Simulation summary

[DFT-r2SCAN] La₂Pt₃Al₄Si (No. 115): La 5d orbital occupancy per atom = 2.1, centroid of the occupied La 5d PDOS (E_F = 0) = -2.54 eV, La 4f orbital occupancy per atom = 0.2, centroid of the occupied La 4f PDOS (E_F = 0) = -2.02 eV, Pt 5d orbital occupancy per atom = 9.0, centroid of the occupied Pt 5d PDOS (E_F = 0) = -3.73 eV
[DFT-r2SCAN] Mn5GaSe8 (F-43m): Mn 3d orbital occupancy per atom = 5.3, centroid of the occupied Mn 3d PDOS (E_F = 0) = -3.21 eV, Ga 4s orbital occupancy per atom = 1.1, centroid of the occupied Ga 4s PDOS (E_F = 0) = -7.76 eV, Ga 4p orbital occupancy per atom = 1.7, Se 4p orbital occupancy per atom = 4.8
[DFT-r2SCAN] MnFe₃Te₄ (No. 8): Fe 3d orbital occupancy per atom = 6.5, Fe 3d-band center vs. VBM (occupied states) = -3.29 eV, Mn 3d orbital occupancy per atom = 5.6, Mn 3d-band center vs. VBM (occupied states) = -2.96 eV, Te 5s orbital occupancy per atom = 1.9, Te 5s-band center vs. VBM (occupied states) = -11.56 eV
[DFT-r2SCAN] BaPd3Sb (Imma): Ba 5p orbital occupancy per atom = 6.0, centroid of the occupied Ba 5p PDOS (E_F = 0) = -13.70 eV, Pd 4d orbital occupancy per atom = 9.5, centroid of the occupied Pd 4d PDOS (E_F = 0) = -2.78 eV, Sb 5s orbital occupancy per atom = 1.5, centroid of the occupied Sb 5s PDOS (E_F = 0) = -10.21 eV
[DFT-r2SCAN] Yb₂HgO₄ (No. 12): O 2p orbital occupancy per atom = 5.0, O 2p-band center vs. VBM (occupied states) = -2.35 eV
[r²SCAN+rVV10] CdBiSb (P3m1): Cd 4d orbital occupancy per atom = 10, centroid of the occupied Cd 4d PDOS (E_F = 0) = -9.17 eV, Bi 6s orbital occupancy per atom = 1.9, centroid of the occupied Bi 6s PDOS (E_F = 0) = -11.16 eV, Bi 6p orbital occupancy per atom = 3.3, centroid of the occupied Bi 6p PDOS (E_F = 0) = -2.93 eV
[DFT-r2SCAN] LaZn₂Al₂ (No. 139): La 5d orbital occupancy per atom = 2.5, centroid of the occupied La 5d PDOS (E_F = 0) = -2.05 eV, La 4f orbital occupancy per atom = 0.1, centroid of the occupied La 4f PDOS (E_F = 0) = -1.52 eV, Zn 3d orbital occupancy per atom = 9.9, centroid of the occupied Zn 3d PDOS (E_F = 0) = -7.52 eV
[r²SCAN+rVV10] C₁₄H₁₂N₂NiO₂ (No. 14): C 2p orbital occupancy per atom = 2.7, C 2p-band center vs. VBM (occupied states) = -5.66 eV, O 2p orbital occupancy per atom = 4.7, O 2p-band center vs. VBM (occupied states) = -4.81 eV